Simulation summary

formula  symmetry  case  functional  remark  result
Au2 Cu1  Cmmm  -  PET-MAD-S 1.6 (machine-learned potential)  -  formation energy 0.0 eV per atom
Al1 Cu1 Ir1 Zr1  P4_2/mmc  -  WC  doubtful: it includes the strain energy of another functional's geometry  energy relative to the F-43m order 72.96 meV/atom
BaLa2FeO6  R-3  -  r²SCAN  -  largest spin moment on one atom 1.911 μB
Ag2SnSbSe4  P2/m  -  GGA-PBEsol  -  density of states within about 0.2 eV of the Fermi level 0.220 states/eV per atom
O4 Pt1 Se1  Cmcm  at the lattice parameters of NiSeO4  HISS  -  calculated band gap 1.0 eV
O3 Pb1 Ru1  P2_1/m  under 8 GPa pressure  r2SCANh  -  calculated band gap 0.8 eV
Mo1 O2 V1  R-3m  -  GGA-PBEsol  -  volume 10 Å³ per atom
Hf4 N4 Ru1 V1  Cm  -  r²SCAN  -  formation energy -1.4 eV per atom
PrAgAl3  I4mm  +1.5% biaxial strain in the (100) plane, other dimensions held  r²SCAN  -  magnetic moment 0.5 μB per atom
Au9 Mn1 Nb2  P4/mmm  -  GGA-PBEsol  -  lattice constant a 4.134 Å; density 16.27 g/cm³; mean distance to the nearest neighbour 2.871 Å
Cs2SrClI3  Immm  -  r²SCAN  doubtful  hole mass (harmonic mean over directions) 1.882 m_e
Ag2 Ge1 Se2 Te2 Zn1  C2  at the lattice parameters of Ag2ZnSiSe2Te2  r²SCAN  -  mean distance to the nearest neighbour 2.512 Å; mean distance from the Ge site to its 4 nearest neighbours 2.500 Å
Pb3SnHgTe5  R3m  -  GGA-PBEsol  -  volume 32 Å³ per atom
Al2 Ni1 Ru4 W1  R-3m  -  PBEsol+DMFT  -  largest lasting moment of a d shell in the paramagnet 0.231 μB; largest instantaneous moment of a d shell 1.469 μB; mass enhancement of the quasiparticles 1.348
Ag1 F5 Rb2  P4/mmm  -1.5% axial strain in the [100] direction  LAK  -  calculated band gap 0.0 eV
CeNi  Pm-3m  -  GGA-PBEsol  -  volume 19 Å³ per atom